First-principles data

Formula; Case; Method; Remark; Segregation energy at the most stable site, relative to a substitutional site in bulk NiSi (negative = favorable segregation) [eV]
S on the Ni site at the (111) twin boundary in MnP-type NiSi; one solute per 1.14 nm² of boundary area; DFT-PBEsol; not checked against measurements; -1.56